Formula & Symmetry & System & Method & Remark & Result & observed \\
\hline
cubic CoSe2 & #205 & uniaxial strain ε = +2% along [111] & DFT-PBE & - & density of states within about 0.4 eV of the Fermi level 0.724 states/eV per atom; energy relative to the unstrained cell 3.024 meV/atom; uniaxial stress, positive in tension 2.831 GPa & - \\
C2 Si1 W1 & #156 & (0001) plane strained biaxially by -0.5% & DFT-PBEsol & - & energy relative to the unstrained cell 0.813 meV/atom; mean in-plane stress, positive in tension -2.299 GPa & - \\
Mo4Se7S & - & sheet & PBE0@PBE & doubtful & ionization potential 5.77 eV & - \\
baddeleyite-type TiO2 & #14 & (100) plane strained biaxially by +1% & DFT-PBEsol & - & longest distance from Ti to its first shell of neighbours 2.227 Å; strain normal to the (100) plane -0.563 % & - \\
Si & C2/m & +0.8% biaxial strain in the (001) plane & DFT-PBE & - & calculated smallest direct gap 0.431 eV & unstrained Si (diamond, Fd-3m): smallest direct gap = 3.4 eV (approximate) \\
In1 Sb1 Te3 & - & two-dimensional (2D) nanosheet & DFT-PBE & doubtful & electron affinity 4.50 eV & - \\
1T-HfS2 & #164 & (0001)-plane biaxial strain: +2%, cell clamped out of plane & GW (G₀W₀@PBE) & - & calculated band gap 2.06 eV & HfS2 (P-3m1): band gap = 1.96 eV (n-type) \\
Cl6 Pb1 Sn1 & #146 & - & PET-OMat-S+D3(BJ) (machine-learned potential) & - & formation energy -1.33 eV/atom & - \\